According to DFT (r2SCAN), the point defect V$_{\mathrm{Zr}}$ (q = 0) in HZO [I4$_{1}$/amd, tetragonal] (supercell size: 24 atoms) has a total magnetization of the cell of 4.001 μ_B and a maximum local spin moment of 0.436 μ_B.
At the Hartree-Fock level, the point defect Sn$_{\mathrm{Al}}$ (site 2 of 2) in Al$_{2}$InN$_{3}$ [R3, rhombohedral] (site fraction 1/8) shows a total magnetization of the cell of 1 μ_B and a maximum local spin moment of 0.287 μ_B.
According to DFT (r2SCAN), the point defect Fe$_{\mathrm{Sn}}$ in stannite CZTS (site fraction 1/4) has a total magnetization of the cell of 4.001 μ_B and a maximum local spin moment of 3.587 μ_B.
According to AK13, the point defect Cu$_{\mathrm{Fe}}$ in B$_{2}$FeO$_{4}$ [C2/c, monoclinic] (site fraction 1/4) (remark: not the ground state) has a total magnetization of the cell of 13 μ_B and a maximum local spin moment of 3.798 μ_B.
At the DFT (PBEsol) level, Bi replacing Ir (site 2 of 2) in FeIr3 [P4/mmm, no. 123] (1 in 24) (remark: doubtful) shows a total magnetization of the cell of 0.383 μ_B.
At the DFT-LDA level, the point defect V$_{\mathrm{Ga}}$ (q = 0) (site 1 of 2) in AlGa$_{3}$In$_{4}$P$_{8}$ [Cm, monoclinic] (supercell size: 32 atoms) (remark: doubtful: the moment doesn't fit the electron count, so bands are partly filled on this k-mesh) shows a total magnetization of the cell of 0.802 μ_B and a maximum local spin moment of 0.496 μ_B.
According to DD-r2SCANH, Ga substituting for Ti in MgTiF6 [R-3] (1 in 4) has a total magnetization of the cell of 1 μ_B and a maximum local spin moment of 0.170 μ_B.
According to DFT (r2SCAN), the point defect Pb$_{\mathrm{Ga}}$ in Cu$_{2}$Ga$_{2}$S$_{3}$Te [C2, monoclinic] (site fraction 1/8) (remark: doubtful: the moment doesn't fit the electron count, so bands are partly filled on this k-mesh) has a total magnetization of the cell of 0.873 μ_B and a maximum local spin moment of 0.096 μ_B.
According to DFT-LDA, the point defect Sc$_{\mathrm{Hf}}$ (site 2 of 4) in Hf$_{4}$S$_{5}$Se$_{3}$ [P3m1, trigonal] (site fraction 1/12) (remark: doubtful) has a total magnetization of the cell of 0.004 μ_B and a maximum local spin moment of 0.000 μ_B.
According to MS-PBEl, the point defect V$_{\mathrm{Lu}}$ (q = 0) in LuO$_{6}$Sc$_{2}$Y [R3, rhombohedral] (supercell size: 40 atoms) has a total magnetization of the cell of 3 μ_B and a maximum local spin moment of 0.583 μ_B.
At the rVV10 level, the point defect Fe$_{\mathrm{Tc}}$ in α-technetium trichloride (site fraction 1/6) shows a total magnetization of the cell of 1 μ_B and a maximum local spin moment of 0.785 μ_B.
At the DFT (PBEsol) level, the point defect Ag$_{\mathrm{Al}}$ in zinc-blende aluminum antimonide (site fraction 1/27) (remark: doubtful: the moment doesn't fit the electron count, so bands are partly filled on this k-mesh) shows a total magnetization of the cell of 0.749 μ_B and a maximum local spin moment of 0.062 μ_B.
According to DFT (PBEsol), Mo substituting for Hf in cotunnite HfO2 [Pnma] (1 in 8) has a total magnetization of the cell of 2 μ_B and a maximum local spin moment of 1.138 μ_B.
According to hybrid DFT (HSE06), the point defect V$_{\mathrm{Cd}}$ (q = 0) in CaCd$_{2}$Cs$_{2}$S$_{4}$ [C2/m, monoclinic] (supercell size: 36 atoms) (remark: doubtful) has a total magnetization of the cell of 2 μ_B.
At the DFT (PBEsol) level, the point defect V$_{\mathrm{Cl}}$ (q = 0) in CaCl$_{6}$CsSb [P312, trigonal] (supercell size: 27 atoms) shows a total magnetization of the cell of 1 μ_B and a maximum local spin moment of 0.372 μ_B.
At the DFT (PBEsol) level, the point defect Sb$_{\mathrm{S}}$ (3-fold site) in Cu$_{2}$S$_{4}$Tl$_{2}$Zr [P$\bar{1}$, triclinic] (site fraction 1/12) (remark: doubtful) shows a total magnetization of the cell of 0.208 μ_B and a maximum local spin moment of 0.022 μ_B.
At the DFT (r2SCAN) level, a neutral Rb vacancy in RbCl2 [I4/mmm] (30-atom cell) shows a total magnetization of the cell of 1 μ_B and a maximum local spin moment of 0.173 μ_B.
At the DFT-LDA level, the point defect V$_{\mathrm{Nb}}$ (q = 0) in Ag$_{2}$LiNbSe$_{4}$ [P$\bar{4}$2m, tetragonal] (supercell size: 32 atoms) (remark: doubtful) shows a total magnetization of the cell of 0.087 μ_B and a maximum local spin moment of 0.008 μ_B.
At the rSCAN level, the point defect H$_{\mathrm{i}}$ (q = 0) in C$_{2}$Ge$_{7}$Si$_{7}$ [Cm, monoclinic] (supercell size: 32 atoms) (remark: doubtful: the moment doesn't fit the electron count, so bands are partly filled on this k-mesh) shows a total magnetization of the cell of 0.573 μ_B and a maximum local spin moment of 0.202 μ_B.
At the r2SCAN+rVV10 level, the point defect Te$_{\mathrm{I}}$ (site 2 of 5) in I$_{10}$NiY$_{6}$ [P$\bar{1}$, triclinic] (doped with 5% tellurium) shows a total magnetization of the cell of 1 μ_B and a maximum local spin moment of 0.070 μ_B.
At the rMGGAC level, the point defect V$_{\mathrm{O}}$ (q = 0) (site 8 of 10) in B$_{4}$CuLi$_{6}$O$_{10}$ [P1, triclinic] (supercell size: 42 atoms) shows a total magnetization of the cell of 2 μ_B and a maximum local spin moment of 0.710 μ_B.
According to DFT (r2SCAN), the point defect V$_{\mathrm{S}}$ (q = 0) in AsSSc [P4/nmm, tetragonal] (supercell size: 48 atoms) (remark: doubtful: the moment doesn't fit the electron count, so bands are partly filled on this k-mesh) has a total magnetization of the cell of 1.19 μ_B and a maximum local spin moment of 0.086 μ_B.
According to DFT (PBEsol), the point defect Br$_{\mathrm{S}}$ (next to 2 Te and 1 Zr) in a sheet of S$_{4}$TeZr (site fraction 1/48) has a total magnetization of the cell of 0.999 μ_B and a maximum local spin moment of 0.098 μ_B.
At the DFT (r2SCAN) level, Hf substituting for Y in NaYPO4F [C2/m] (1 in 4) shows a total magnetization of the cell of 1 μ_B.